Computed values

At the optB88-vdW//r2SCAN+rVV10 level, the reaction [S]* + HfCp(NMe2)3 → NMe2* + [S]Hf(C5H5)(NMe2)2* (HfCp(NMe2)3 = (cyclopentadienyl)tris(dimethylamido)hafnium) at a full inhibitor layer of benzenethiol (bound by PhSH → C6H5* + S* + ½ H2; 1.9 per nm²) on bare Ru(0001) (1.57 nm² cell) (remark: not checked against measurements) shows a reaction energy before product desorption, relative to the separated reactants of -0.47 eV and a ΔEr for non-interacting reactants going to non-interacting products of 3.65 eV. According to r2SCAN+rVV10//rev-vdW-DF2, the dissociation of adsorbed SiO into adsorbed O and Si on Al-terminated θ-CuAl₂(001) (remark: not checked against measurements) has a reaction energy E_rxn, non-interacting separate adsorbates of -1.39 eV. According to r2SCAN+rVV10, the reaction MoO2Cl2 → MoO2Cl* + Cl* at a full inhibitor layer of benzotriazole (bound by benzotriazole → C6H5N3*; 2.0 per nm²), less one molecule per cell, on bare Mo(110) (1.54 nm² cell) (remark: not checked against measurements) has a reaction energy before product desorption, relative to the separated reactants of -5.50 eV. At the optB88-vdW//r2SCAN+rVV10 level, the reaction O-H* + Mo(NMe2)4 → O-Mo(NMe2)3* + HNMe2 (with further changes of bonds; Mo(NMe2)4 = tetrakis(dimethylamido)molybdenum) on amorphous Ta2O5 with 4.7 OH per nm² (1.27 nm² cell) (remark: not checked against measurements; one patch of a glass that a learned potential made; other bonds change too; the slab has a lower form) shows a ΔEr for non-interacting reactants going to non-interacting products of -2.38 eV. According to r2SCAN+rVV10//rev-vdW-DF2, the reaction (CH3)3CNH2* → (CH3)3CNH* + H* on N-terminated ε-TaN(10-11) (remark: not checked against measurements) has a reaction energy E_rxn, non-interacting separate adsorbates of -1.16 eV. According to r2SCAN+rVV10, the reaction Hacac → acac* + H* (by O-H scission; Hacac = acetylacetone (enol)) on hydroxylated m-ZrO₂(-111), bridging OH coverage 4.5 nm⁻² (1.33 nm² cell) (remark: not checked against measurements) has a reaction energy before product desorption, relative to the separated reactants of -1.73 eV. At the rev-vdW-DF2 on r2SCAN+rVV10 geometries level, the reaction Si-O + H2O → Si-OH + H-O of one molecule with one Si-O bond in amorphous SiOₓ with x = 1.5 (modelled as Si44O66) (at one 1.6 Å bond picked as typical, with the attacked Si bonded to 4 O, and the leaving O to 2 Si at an angle of 156° to the bond) (remark: the same calculation in r2SCAN+rVV10 missed its lab check on reaction energies; the glass is a bond-switching model; the attacked bond doesn't fully break) shows a net reaction energy E_rxn (reference: molecule in vacuum and empty glass matrix, negative values favorable) of 0.45 eV. At the r2SCAN+rVV10//rev-vdW-DF2 level, the reaction Ni(tmeda)Cl* → Ni(tmeda)* + Cl* on Al/Ni-terminated NiAl(110) (tmeda: tetramethylethylenediamine) (remark: this method puts whole depositions too far uphill) shows a reaction energy E_rxn, non-interacting separate adsorbates of 0.08 eV. At the RPBE//rev-vdW-DF2 level, the surface reaction WOCl₄* + Al* ⟶ WOCl₃* + AlCl* on the W(110) slab (remark: this method puts whole depositions too far uphill) shows a reaction energy E_rxn, non-interacting separate adsorbates of -1.66 eV. At the HSE06-D3(BJ)//r2SCAN+rVV10 level, the etch step (*O)3Sn(OH) + HF(g) → (*O)3SnF + H2O(g) (HF replacing OH; Sn in place of the reacting Si atom) on α-cristobalite SiO₂(101) slab terminated by 4.9 single Si–OH groups per nm² of surface (1.63 nm² cell) (remark: not checked against measurements) shows a ΣE(isolated products) − ΣE(isolated reactants) of -0.09 eV, an energy of the adsorbed products relative to the separated reactants of -0.79 eV and a desorption energy of the gas-phase product of 0.70 eV. At the RPBE//rev-vdW-DF2 level, SiH₂Cl* → SiH₂* + Cl* on the Si-terminated NiSi₂(111) surface (remark: not checked against measurements) shows a reaction energy E_rxn, non-interacting separate adsorbates of -0.01 eV. According to r2SCAN+rVV10//rev-vdW-DF2, the dissociation of adsorbed CH₂ into adsorbed CH and adsorbed H on the Ru/Si-terminated (110) surface of CsCl-type RuSi (remark: not checked against measurements) has a reaction energy E_rxn, non-interacting separate adsorbates of 0.11 eV. At the r2SCAN+rVV10 level, the reaction ethanedithiol → C2H5S2* + H* (by S-H scission; ethanedithiol = 1,2-ethanedithiol) on a-HfO₂ with an OH site density of 6.7 sites/nm² (1.19 nm² cell) (remark: not checked against measurements; one patch of a glass that a learned potential made) shows a reaction energy before product desorption, relative to the separated reactants of -0.93 eV. According to rev-vdW-DF2, AlH(CH₃)F* → AlH(CH₃)* + F* on the Al-terminated RuAl(100) surface (remark: this method puts whole depositions too far uphill) has a reaction energy E_rxn, non-interacting separate adsorbates of 0.79 eV. At the PBE0-D3(BJ) on r2SCAN+rVV10 geometries level, the reaction Si-C + H2O → Si-OH + H-C of one molecule with one Si-C bond in hydrogenated amorphous silicon carbonitride (SiCN:H) with 21% H (modelled as Si46N32C26H28) (at one 1.9 Å bond picked as typical, with the attacked Si bonded to 2 N and 2 C, and the leaving C to 2 H and 2 Si at angles of 107°, 110° and 112° to the bond) (remark: the same calculation in r2SCAN+rVV10 missed its lab check on reaction energies; the glass is a bond-switching model; this glass's gap and easiest reactions may be those of defects) shows a net reaction energy E_rxn (reference: molecule in vacuum and empty glass matrix, negative values favorable) of -0.69 eV. At the r2SCAN+rVV10 level, the reaction O-H* + MoO2Cl2 → O-MoO2Cl* + HCl at a full inhibitor layer of bis(dimethylamino)dimethylsilane (bound by SiMe2(NMe2)2 + H* → SiC4H12N* + C2H7N; 2.0 per nm²) on β-Si₃N₄(0001) with surface group densities of 6.0 nm⁻² (OH) and 6.0 nm⁻² (NH) (1.50 nm² cell) (remark: not checked against measurements; the slab has a lower form) shows a reaction energy before product desorption, relative to the separated reactants of 0.33 eV and a ΔEr for non-interacting reactants going to non-interacting products of 0.61 eV. At the r2SCAN+rVV10//rev-vdW-DF2 level, the reaction Mo(C6H6)2* → Mo(cyclo[CCHCHCHCHCH])(C6H6)* + H* on Mo/N-terminated β-Mo2N(001) (remark: this method puts whole depositions too far uphill) shows a reaction energy E_rxn, non-interacting separate adsorbates of -3.24 eV. According to RPBE//rev-vdW-DF2, *CCH₂CH₂CHCCH₂CHC → *CCH₂CH₂CCCH₂CHC + *H over Ir(211) (remark: not checked against measurements) has a reaction energy E_rxn, non-interacting separate adsorbates of -0.80 eV. At the optB88-vdW//rev-vdW-DF2 level, the reaction Me-amd* + HI* → HMe-amd* + I* on Cu(111) (HMe-amd: N,N'-dimethylacetamidine, Me-amd: N,N'-dimethylacetamidinate) (remark: not checked against measurements) shows a reaction energy E_rxn, non-interacting separate adsorbates of -1.59 eV. At the r2SCAN+rVV10//rev-vdW-DF2 level, the surface reaction CH₃NC(CH₃)NCH* + O* ⟶ CH₃NC(CH₃)NC* + OH* on the Ni(111) slab (remark: not checked against measurements) shows a reaction energy E_rxn, non-interacting separate adsorbates of -0.19 eV. According to r2SCAN+rVV10//rev-vdW-DF2, *CH₂CH → *CH₂C + *H over Rh(211) (remark: not checked against measurements; the slab's lower magnetic state isn't used) has a reaction energy E_rxn, non-interacting separate adsorbates of -0.56 eV. At the RPBE//rev-vdW-DF2 level, the reaction MoH2Cp2* → MoH2(cyclo[CCHCHCHCH])(Cp)* + H* on Si-terminated tetragonal MoSi2(112) (remark: this method puts whole depositions too far uphill) shows a reaction energy E_rxn, non-interacting separate adsorbates of -0.62 eV. According to optB88-vdW//rev-vdW-DF2, the reaction cyclo[CCHCHCHCH]* → CHCHCHCHC* on Si-terminated PtSi(011) (axes b < a < c) (remark: not checked against measurements; the surface itself rearranges) has a reaction energy E_rxn, non-interacting separate adsorbates of 0.59 eV. At the optB88-vdW//rev-vdW-DF2 level, the splitting of Ta(CO)₂* into Ta(CO)* and CO* on the TaSi₂(10-12) surface with silicon as the outermost layer (remark: this method puts whole depositions too far uphill; the surface itself rearranges) shows a reaction energy E_rxn, non-interacting separate adsorbates of -0.18 eV. According to RPBE//rev-vdW-DF2, the reaction Si2* → 2 Si* on Si-terminated CoSi2(111) (remark: not checked against measurements) has a reaction energy E_rxn, non-interacting separate adsorbates of -0.49 eV. According to r2SCAN+rVV10//rev-vdW-DF2, the reaction SiH3Cl* → SiH3* + Cl* on Si-terminated TiSi(210) (axes b < c < a) (remark: not checked against measurements) has a reaction energy E_rxn, non-interacting separate adsorbates of -0.24 eV. At the r2SCAN+rVV10//rev-vdW-DF2 level, the surface step Ti(NH)I₂* + H* → Ti(NH)I* + HI* on the N/Ti-terminated (100) face of TiN (remark: this method puts whole depositions too far uphill) shows a reaction energy E_rxn, non-interacting separate adsorbates of 2.30 eV. According to optB88-vdW//rev-vdW-DF2, the reaction Co(acac)3* → Co(acac)2* + acac* on Co/Si-terminated CoSi(100) (acac: acetylacetonate) (remark: this method puts whole depositions too far uphill) has a reaction energy E_rxn, non-interacting separate adsorbates of -1.61 eV. According to optB88-vdW//rev-vdW-DF2, the surface reaction CH₃C* + O* ⟶ CH₂C* + OH* on the Co(0001) slab (remark: not checked against measurements) has a reaction energy E_rxn, non-interacting separate adsorbates of 0.50 eV. According to RPBE//rev-vdW-DF2, the reaction Zr(N(CH3)2)2* + H* → Zr(N(CH3)2)* + HN(CH3)2* on Si-terminated ZrSi2(021) (axes c < a < b) (remark: this method puts whole depositions too far uphill) has a reaction energy E_rxn, non-interacting separate adsorbates of 0.16 eV. At the rev-vdW-DF2 level, the reaction SiH2I* → SiHI* + H* on Si/Ti-terminated C54-TiSi2(131) (axes a < b < c) (remark: not checked against measurements) shows a reaction energy E_rxn, non-interacting separate adsorbates of -0.20 eV. At the optB88-vdW//rev-vdW-DF2 level, the reaction AlH(Me-amd)* → Al(Me-amd)* + H* on Al/Co-terminated CoAl(110) (Me-amd: N,N'-dimethylacetamidinate) (remark: this method puts whole depositions too far uphill) shows a reaction energy E_rxn, non-interacting separate adsorbates of -0.05 eV.